DFT results

HSE06 hybrid DFT predicts that Sr_Ga in β-Ga2O3 (charge +1, spin 1, on the Ga site with 6 O at a mean 2.00 Å, about Cs symmetry, nucleus: Sr with 7 O at 2.25 to 2.87 Å, part of the defect, 2.39 Å from the atom with the most spin) (remark: a lower, rearranged state exists) has a f-orbital spin population in the atom's PAW sphere of 0.003 electrons.

HSE06 hybrid DFT predicts that the N_O–C_O center in monoclinic ZrO2 (charge 0, spin 1/2, on the O site with 4 Zr at a mean 2.21 Å and the O site with 3 Zr at a mean 2.09 Å, about C1 symmetry, nucleus: Zr with 6 O at 2.08 to 2.21 Å and 1 C at 2.46 Å, 3.04 Å from the atom with the most spin) (remark: this charge is never the stable one) has a f-orbital spin population in the atom's PAW sphere of 0.001 electrons.